{"formula": "AsInTeZn(11-20) surface", "sg": "R3m, rhombohedral", "case": "6.4 Å thick layer", "xc": "r²SCAN", "electron affinity (EA) [eV]": 4.23}
{"formula": "In₃Sc₂", "sg": "P4/m, tetragonal", "xc": "SevenNet-0 (machine-learned potential)", "C44 [GPa]": 22.97, "isotropic Poisson ratio (VRH)": 0.399, "longitudinal wave speed cL in a polycrystal [km/s]": 3.683, "vt (polycrystal) [km/s]": 1.509, "elastic Debye temperature θD [K]": 178.8}
{"formula": "AuPd₅Sr₈", "sg": "I-4, tetragonal", "case": "K on the Sr site (KSr) (next to 1 Au and 2 Pd), substituted fraction x = 1/16", "xc": "r2SCAN+SOC", "remark": "doubtful: it includes the strain energy of another functional's geometry", "substitutional energy [eV]": 1.03}
{"formula": "RuAl2", "sg": "I4/mmm", "case": "V substituting for Al, 1 in 18", "xc": "r2SCAN+D3(BJ)", "substitutional energy [eV]": 1.37}
{"formula": "SrAuGa2Sn", "sg": "Imm2", "xc": "PET-MAD-S 1.6 (machine-learned potential)", "remark": "without LO-TO splitting", "maximum zone-center phonon frequency (no LO-TO splitting) [1/cm]": 204}
{"formula": "Bi₂Ca₂O₈PSb", "sg": "Cm, monoclinic", "xc": "GGA-PBEsol", "average electron effective mass [mₑ]": 0.81}
{"formula": "β-CO₂Rb", "case": "neutral interstitial He atom (Heᵢ), 32 atoms/cell", "xc": "HSE", "theoretical largest spacing between adjacent energy levels near the Fermi level [eV]": 4.762, "theoretical HOMO-LUMO gap [eV]": 4.762}
{"formula": "MgLaPd", "sg": "P-62m", "xc": "r²SCAN", "lattice parameter a [Å]": 7.757, "unit-cell edge length c [Å]": 4.153, "measured": "a = 7.718 Å (ZrNiAl type)"}
{"formula": "CuPY(110) surface", "sg": "I4₁md, tetragonal", "case": "4.1 Å thick layer", "xc": "DFT-LDA", "E_vac − EF [eV]": 3.56}
{"formula": "Ti4C3N", "sg": "Pm-3m", "case": "S substituting for N, 1 in 4", "xc": "r²SCAN", "mean density of states in a window of roughly ±0.4 eV centred on EF [states/eV per atom]": 0.250}
{"formula": "I₂La₂Sn", "sg": "R-3m, rhombohedral", "case": "Bi on the La site (BiLa), substituted fraction x = 1/14", "xc": "vdW-DF-cx", "remark": "doubtful: it includes the strain energy of another functional's geometry", "substitutional energy [eV]": 1.91}
{"formula": "AlGe₂Pt₇(100) surface", "sg": "I4/mmm, tetragonal", "case": "6.0 Å thick layer", "xc": "GGA-PBEsol", "surface formation energy [J/m²]": 1.80}
{"formula": "AlTi₂(010) surface", "sg": "Pnma, orthorhombic", "case": "9.0 Å thick layer", "xc": "HSEsol", "E_vac − EF [eV]": 4.50}
{"formula": "As₂CoLaNi", "sg": "Cmme, orthorhombic", "case": "P on the As site (PAs) (4-fold site), substituted fraction x = 1/12", "xc": "r²SCAN", "mean density of states in a window of roughly ±0.4 eV centred on EF [states/eV per atom]": 0.561}
{"formula": "CsO4I", "sg": "I41/amd", "xc": "MACE-MPA-0 (machine-learned potential)", "heat of formation [eV/atom]": -0.93}
{"formula": "AuGaHf₄N₂(11-20) surface", "sg": "P-6m2, hexagonal", "case": "4.8 Å thick layer", "xc": "HSE", "E_vac − EF [eV]": 3.57}